Simulation summary

According to GGA-PBEsol, Y3TiO6 [R3] has a net moment of 0.10 μB/atom. At the GGA-PBEsol level, the (110) surface of UCo [I213] (8.8 Å film) shows a net moment of 0.22 μB/atom. According to rVV10, a (0001) slab of trigonal CoNi2 [P-3m1, #164] (6.0 Å film) has a net moment of 1.06 μB/atom. At the r2SCAN meta-GGA level, a (100) slab of tetragonal LaCoNiAs2 [I-4m2, #119] (4.1 Å film) shows a net moment of 0.03 μB/atom. At the MS-PBEl level, a (111) slab of cubic MnSb2 [Pa-3, #205] (11.2 Å film) shows a net moment of 1.07 μB/atom. According to optB88-vdW, orthorhombic Fe4Co [Fmmm, #69] has a net moment of 2.18 μB/atom. According to optPBE-vdW, orthorhombic Mn2Ge [Fmmm, #69] has a net moment of 1.74 μB/atom. According to r2SCAN meta-GGA, a (100) slab of tetragonal FePtNi2 [I4/mmm, #139] (5.5 Å film) has a net moment of 1.29 μB/atom. At the HSE06 hybrid DFT level, a (101) slab of tetragonal CrNi5 [P4/mmm, #123] (9.5 Å film) (remark: doubtful) shows a net moment of 1.01 μB/atom. At the HSE06 hybrid DFT level, a (11-20) slab of trigonal RbLiRhF6 [P312, #149] (10.5 Å film) shows a net moment of 0.11 μB/atom. According to HSE06 hybrid DFT, FeRuCoNi [Fmmm] has a net moment of 1.79 μB/atom. At the HISS level, a (010) slab of monoclinic SrCuMnSe3 [P2_1/m, #11] (7.8 Å film) shows a net moment of 0.67 μB/atom. According to GGA-PBEsol, a (100) slab of tetragonal ReCr2O6 [P4_2/mnm, #136] (9.0 Å film) has a net moment of 0.59 μB/atom. At the GGA-PBEsol level, orthorhombic Pd5Ni7 [Cmmm, #65] shows a net moment of 0.54 μB/atom. At the DFT-LDA level, the (110) surface of MgNbCo2 [Fm-3m] (4.2 Å film) shows a net moment of 0.00 μB/atom. According to GGA-PBEsol, hexagonal Sc3Zr3MnSb2 [P-62m, #189] (remark: doubtful: it relaxed to a cell whose proportions differ from the given one's by over 8%) has a net moment of 0.11 μB/atom. According to r2SCAN meta-GGA, the (0001) surface of CoNi [R-3m] (8.0 Å film) has a net moment of 1.31 μB/atom. According to HSE06 hybrid DFT, hexagonal FeNiGe [P-62m, #189] has a net moment of 0.97 μB/atom. According to DFT-LDA, a (010) slab of monoclinic CaIrO4 [P2_1/c, #14] (10.3 Å film) has a net moment of 0.03 μB/atom. At the r2SCAN meta-GGA level, CmO [Fm-3m] (remark: not the ground state) shows a net moment of 3.37 μB/atom. According to r²SCAN+D3(BJ), a two-dimensional crystal of monoclinic Nb3ReSe8 [Cm, #8] (1 layer) (remark: doubtful) has a net moment of 0.17 μB/atom. At the r²SCAN+D3(BJ) level, a two-dimensional crystal of monoclinic SnTaVS6 [Cm, #8] (2 layers) shows a net moment of 0.22 μB/atom. According to GGA-PBEsol, a (110) slab of zircon-type DyVO4 (7.6 Å film) has a net moment of 0.83 μB/atom. At the HSE06 hybrid DFT level, monoclinic CoAu5Sn2 [Pm, #6] shows a net moment of 0.23 μB/atom. According to GGA-PBEsol, the (110) surface of TiMn2Al [Fm-3m] (8.3 Å film) (remark: doubtful) has a net moment of 0.84 μB/atom. At the HSE06 hybrid DFT level, trigonal Pt7Ni2 [P-31m, #162] shows a net moment of 0.56 μB/atom. At the DFT-LDA level, the (10-10) surface of Pd2NiAu [R-3m] (6.4 Å film) shows a net moment of 0.33 μB/atom. At the GGA-PBEsol level, a (0001) slab of trigonal Co2Ni3Cu [P-3m1, #164] (12.1 Å film) shows a net moment of 0.85 μB/atom. According to HISS, the (11-20) surface of RuTlF6 [R-3m] (3.9 Å film) has a net moment of 0.38 μB/atom. According to r2SCAN meta-GGA, a (110)-oriented film of ScTiCo2 (about 8 Å thick) (remark: doubtful) has a net moment of 0.16 μB/atom. At the r²SCAN+rVV10 level, a (100) slab of tetragonal Rb2NaMnF6 [I4/mmm, #139] (8.8 Å film) shows a net moment of 0.40 μB/atom. According to GGA-PBEsol, the (010) surface of RuCo4Ni [Amm2] (7.5 Å film) has a net moment of 1.26 μB/atom.